Simulation summary

| formula | space group | system | functional | remark | result |
|---|---|---|---|---|---|
| IrGeSe | - | (001) film, about 14 Å thick (on the ordered crystal's own axes), with Te for the outermost Se | GGA-PBEsol | - | calculated band gap 0.00 eV |
| Sc3FeIn3Ge2 | P31m | - | HSE | - | D(E) averaged from about 0.4 eV below to about 0.4 eV above EF 0.201 states/eV per atom |
| Ca5As4P4 | C2/m | - | HSE | - | calculated largest spacing between adjacent energy levels near the Fermi level 1.720 eV; calculated energy gap between occupied and unoccupied states 1.720 eV |
| CaPtP | P-3m1 | neutral platinum vacancy (VPt), 54-atom supercell | GGA-PBEsol | doubtful | D(E) averaged from about 0.4 eV below to about 0.4 eV above EF 0.506 states/eV per atom |
| TaNbMo4P6 | P-6m2 | As substituting for P (next to 3 Mo and 3 Ta), 1 in 18 | HSE | - | D(E) averaged from about 0.4 eV below to about 0.4 eV above EF 0.364 states/eV per atom |
| YZrHCl | R3m | (11-20)-oriented surface, 3.5 Å thick layer | GGA-PBEsol | - | film thickness (nucleus to nucleus) 2.308 Å; shortest interatomic distance 1.972 Å |
| ordered MoVS3.5Se0.5 | P1 | phosphorus replacing sulfur (P_S) (site 1 of 7), 1 out of 14 | r2SCAN+D3(BJ)-ATM | - | substitution energy 1.81 eV |
| Zr4Ta2NiGe2 | Amm2 | - | GGA-PBEsol | - | cell volume per atom 18.0 Å³/atom |
| Nb2MnSi2 | P4/mbm | (1 0 0)-oriented surface, 12.6 Å thick layer | HSE | not the ground state; doubtful: it includes the strain energy of another functional's geometry | surface formation energy 2.66 J m⁻² |
| Mg3Y4Ir | P4/mmm | neutral iridium vacancy (VIr), 32-atom supercell, referenced to the pure elements | PET-MAD-S 1.6 (machine-learned potential) | - | formation enthalpy 2.04 eV |
| CsMg2Zn2As3 | Pmmm | neutral As interstitial, 32-atom cell, from the pure elements | SevenNet-l3i5 (machine-learned potential) | - | formation enthalpy 1.07 eV |
| MgZr3C2 | P63/mmc | neutral Mg vacancy, 36-atom cell | r2SCAN+D3(BJ) | - | D(E) averaged from about 0.4 eV below to about 0.4 eV above EF 0.495 states/eV per atom |
| Zr3SSe3Te2 | P3m1 | antimony replacing tellurium (SbTe) (site 1 of 2), 1 out of 8 | HSE06+D3(BJ) | - | substitution energy 1.54 eV |
| In2Ga4PAs5 | Cm | neutral As vacancy (site 2 of 5), 36-atom cell | GGA-PBEsol | doubtful | net spin magnetisation per cell 0.189 Bohr magnetons; largest local magnetic moment (spin contribution) 0.017 Bohr magnetons |
| MnNi4Ge | C2/m | (1 0 0)-oriented surface, 3.7 Å thick layer | r²SCAN | - | spin polarization around the Fermi energy -26.02 %; largest local magnetic moment (spin contribution) 3.593 Bohr magnetons |
| Ga15CoN16 | Im-3m | - | HSE | - | calculated largest spacing between adjacent energy levels near the Fermi level 2.080 eV; calculated energy gap between occupied and unoccupied states 2.080 eV |